LDA against the same mixture relaxed again run on C₅HfW₄ [R3m, #160], compare: mixture finished: LDA energy relative to the mixture of competing phases = 88 meV/atom
r2SCAN meta-GGA run on Be2InSi2N5 [P21] finished: cell volume per atom = 10 Å^3/atom
r2SCAN meta-GGA run on Cu₂O₄Ti [P2/m, #10] finished: density = 5.37 g/cm³, energy relative to competing phases = 36 meV/atom, crystal binding energy relative to isolated atoms = 5.24 eV per atom
r2SCAN meta-GGA run on AlGaO₅Pt [P1̄, #2] finished: cell volume per atom = 10 Å^3/atom